DFT results

Q: What does r2SCAN ΔSCF on HSE06 geometries give for a Zr atom (bonded to 6 O at 2.05 to 2.26 Å and 1 Si at 2.83 Å; 4.0 Å from the defect's centre; 1.4 Å into the orthorhombic Hf0.5Zr0.5O2 from the interface) at an O vacancy with added H (charge -1; 0.3 Å into the amorphous SiO2 from the interface) in a stack of o-phase Hf0.5Zr0.5O2(100) on an amorphous SiO2 layer (remark: atoms' shifts narrowly missed their lab check; one small model of the interface; the alloy is an ordered stand-in; atoms move off their sites)?
A: The chemical shift of the Zr 3d line relative to its mean in defect-free orthorhombic Hf0.5Zr0.5O2 is -0.42 eV.